Task: estimate the RPBE ΔSCF on r2SCAN+rVV10 geometries result for a surface W atom (bonded to 10 W, and to Al of the adsorbate; level with the adsorbate-free surface's top heavy atom) beside intact adsorbed AlCl3 on adsorbate-free W (110) facet (coverage = 0.88/nm2) (remark: its lab check passed, but had no case like this; at best metastable, as a reacted form is lower).
Answer: BE(W 4f7/2) relative to the Fermi edge with single-line experimental calibration 31.04 eV and W 4f7/2 chemical shift referenced to the substrate's own W 4f7/2 line -0.35 eV